Calculated properties

Fe₂TiV₃(PO₄)₆ (P1, No. 1); r2SCAN+U; Fe 3d electron count per atom (filled states): 6.1; occupied Fe 3d band center relative to the valence band maximum: -4.12 eV; Ti 3d electron count per atom (filled states): 1.9; occupied Ti 3d band center relative to the valence band maximum: -5.89 eV; V 3d electron count per atom (filled states): 3.0; occupied V 3d band center relative to the valence band maximum: -3.18 eV